When trigonal MnCoNi (P3m1, no. 156) (+1.5% biaxial strain parallel to (0001)) is calculated with GGA-PBEsol, the a-axis lattice constant is 2.467 Å, the lattice parameter c is 5.937 Å, the crystallographic density D$_x$ is 9.158 g cm⁻³, the average nearest-neighbor distance is 2.401 Å, the d$_{min}$(Co–first shell) is 2.373 Å and the longest Co–X distance (X = first-shell neighbor) is 2.485 Å. When monoclinic OsSbSe (P2$_1$/c, no. 14) (+1.6% biaxial strain parallel to (001)) is calculated with GGA-PBEsol, the longest Se–X distance (X = first-shell neighbor) is 2.772 Å and the strain along the (001) plane normal is -0.831 %. When orthorhombic Cs$_2$TeSe$_2$ (Cmc2$_1$, no. 36) (+1.6% [010] uniaxial strain, lateral dimensions fixed) is calculated with PW91, the m$_e$* is 0.55 m_0. We ran PBE+U on rhombohedral ScBi$_2$FeO$_6$ (R3, no. 146) and found that its calculated band gap E$_g$ is 2.11 eV.